Simulation summary

We ran r²SCAN+rVV10 on Ru2LaP2 (space group I4/mmm, #139) and found that its DOS near E_F (about ±0.2 eV) is 0.455 states/eV per atom.
When corundum-type In2O3(0001) (9.7-Å-thick slab) is calculated with SevenNet-0+D3(BJ) (machine-learned potential), the specific surface energy is 1.27 J m-2.
We ran PBEsol on the (0001) surface of α-quartz SiO2 (space group P3221) (10.9 Å film) and found that its ionization energy is 8.38 eV. Measurements on SiO2 (amorphous) find an ionisation energy of 9.4 eV.
When Heusler AlCo2V is calculated with PET-OMat-S (machine-learned potential), the V/N is 11.9 Å³ per atom.
We ran PBE+D3(BJ) on the neutral Bi vacancy (next to 2 Se and 4 Te) in BiSbSeTe2 (space group P1, #1) (30-atom supercell) and found that its mean radial shift ⟨Δr⟩ of the defect's first neighbours (negative if inward) is -0.091 Å and its greatest distance moved by any host atom is 0.363 Å.
We ran PBEsol on the (11-20) surface of HfNbCN (space group R3m) (7.9 Å film) and found that its specific surface energy is 3.20 J m-2.
We ran PBEsol on a neutral Sn vacancy (site 1 of 2) in Sn3N4 (space group P31c) (28-atom cell, N-rich) and found that its defect formation enthalpy ΔH_f is 9.05 eV.
When c-BP(110) (4.8-Å-thick slab) is calculated with PBEsol, the work function is 5.95 eV.
We ran r²SCAN on a (010) film of NiFeB2 (around 7 Å in thickness, indices relative to the ordered structure's axes) and found that its DOS near E_F (about ±0.2 eV) is 0.385 states/eV per atom, its degree of spin polarisation around E_F is -2.90 % and its largest local magnetic moment (spin contribution) is 2.284 μB.
When neutral antisite Co on the Ta sublattice in L12 Co3Ta (Co-rich limit, 32-atom supercell) is calculated with PBEsol, the defect formation enthalpy ΔH_f is 1.18 eV.
When zinc-blende CdSe(110) (10.9-Å-thick slab) is calculated with LDA, the specific surface energy is 0.50 J m-2.
We ran optB88-vdW on AlTi2N3 (space group P-1, #2) and found that its DOS near E_F (about ±0.4 eV) is 0.279 states/eV per atom.
When the (11-20) surface of Hg2Zn2Se2TeS (space group R3m) (10.7 Å film) is calculated with PBE+U (remark: doubtful: it includes the strain energy of another functional's geometry), the specific surface energy is 0.06 J m-2.
When Al2CoCu(110) (space group P4/mmm, #123) (4.0-Å-thick slab) is calculated with RPBE, the DOS near E_F (about ±0.2 eV) is 0.832 states/eV per atom.
We ran r²SCAN+rVV10 on substitutional Ga on the Pb site in MgPbSeTe (space group R3m, #160) (sublattice concentration 1/7) and found that its ΔE_sub is 0.99 eV.
When P substituting for Te in WMoSe3Te (space group P3m1) (1 in 4) is calculated with PBE (remark: doubtful: it includes the strain energy of another functional's geometry), the ΔE_sub is 0.20 eV.
When AlIn2Sc2N5(010) (space group Imm2, #44) (9.1-Å-thick slab) is calculated with optB88-vdW, the electron affinity (EA) is 3.36 eV.
When Sr2SeS (space group P4/mmm, #123) is calculated with LDA, the directional harmonic mean hole mass ⟨1/m_h*⟩⁻¹ is 0.414 m₀ and the formation energy referenced to the Fm-3m phases of SrSe and SrS is 14.37 meV per atom.
When 4H-SiC is calculated with HSE06@PBE, the calculated minimum direct band gap is 4.408 eV. In the lab, SiC (cubic, F-43m) shows a smallest direct gap of 6.0 eV (300 K).
When wurtzite InSb(11-20) (space group P63mc, #186) (4.7-Å-thick slab) is calculated with HSEsol, the ionization energy is 5.47 eV. As measured, InSb (F-43m) has an ionisation energy of 4.77 eV.
When AlScY2N4 (space group R3m, #160) is calculated with PBE, the formation energy per atom is -1.45 eV per atom.
We ran r²SCAN+rVV10 on PtNa2C2 (space group P-3m1, #164) and found that its calculated largest eigenvalue gap in the neighborhood of the Fermi level is 0.389 eV and its calculated gap between the highest occupied and lowest unoccupied levels is 0.389 eV.
When neutral interstitial N in In2Sc3N5 (space group C2/m, #12) (30-atom supercell) is calculated with HSE06 (remark: doubtful), the calculated largest eigenvalue gap in the neighborhood of the Fermi level is 1.208 eV.
We ran PBE on AlTaTiC(11-20) (space group P63mc, #186) (7.7-Å-thick slab) and found that its work function is 3.52 eV.